Computed values

compound  symmetry  system  method  result
tetragonal La₂ScSnO  P4/mmm  -  r2SCAN meta-GGA  unsigned quadrupole coupling constant (QCC) of Sc 33.1 MHz; highest Sc NQR frequency 7.09 MHz; principal component of the electric field gradient at the tin site -9.72 ×10²¹ V/m²; (V_xx − V_yy)/V_zz at the Sn site 0.00; principal component of the electric field gradient at the oxygen site -1.15 ×10²¹ V/m²; (V_xx − V_yy)/V_zz at the O site 0.00
orthorhombic CaLaCuTeS₂  Cmcm  -  r2SCAN+rVV10  formation energy from the elements -1.71 eV per atom
triclinic C₁₄H₂₀O₆  P1̄  -  r2SCAN+SOC  valence-band spin-splitting energy 0.00 meV; spin-splitting coefficient α_VB 0.00 eV Å; conduction-electron spin splitting 0.00 meV; coefficient α of the linear-in-k spin splitting in the conduction band 0.00 eV Å
rhombohedral Rb₄ScNp₃S₈  R3̄m  237Np Mössbauer effect  r2SCAN+rVV10  Np Mössbauer isomer shift with respect to NpAl₂ 21 mm/s
orthorhombic EuAuAl  Pnma  -  r2SCAN meta-GGA  highest spin moment in any atom-centred sphere 6.80 μB; energy by which the best altermagnetic configuration is favored over the best non-altermagnetic one -8.0 meV per magnetic atom
tetragonal CaPd₂Zn₉  I4₁/amd  -  r2SCAN meta-GGA  DOS at E_F 0.44 per eV per atom
orthorhombic FrCl₃  Pnma  -  r2SCAN+rVV10  electron effective mass for density of states calculations 13 m₀; conduction band effective density of states N_c at 300 K 1.2e+21 cm^-3; energy difference between the first and second conduction bands 0.00 eV; hole effective mass m_p* 2.5 m₀; hole density-of-states effective mass 3.4 m₀; effective DOS N_v (T = 300 K) 1.5e+20 cm^-3
LaTaN2S  P4mm  -  r2SCAN meta-GGA  5d-projected electron count per La site in the occupied bands 1.4; mean energy of the filled lanthanum 5d states measured from the valence band edge -2.95 eV; 4f-projected electron count per La site in the occupied bands 0.2; mean energy of the filled lanthanum 4f states measured from the valence band edge -1.77 eV; 5d-projected electron count per Ta site in the occupied bands 2.7; mean energy of the filled tantalum 5d states measured from the valence band edge -3.55 eV
orthorhombic YMg₂ZnSn₂  Pmc2₁  -  r2SCAN meta-GGA  avg. Im ε_inter for λ from 800 to 2500 nm 31
hexagonal SiP₂O₇  P6₃/m  -  r2SCAN meta-GGA  formation energy from the elements -2.50 eV per atom
monoclinic V₃As₂  C2/m  -  r2SCAN meta-GGA  NN V–As separation 2.47 Å
CdIn2Se4  I-42m  -  r2SCAN+rVV10  formation energy from the elements -0.71 eV per atom